| Compound | Symmetry | Method | min. optical phonon freq. at Γ (imag. as negative) [cm^-1] |
|---|---|---|---|
| TiTaIn₂ | P4/mmm, tetragonal | DFT-PBEsol | 90.41 |
| Fe₂Co₃Ga | P3̄m1, trigonal | PET-OMat-S (machine-learned potential) | 94.93 |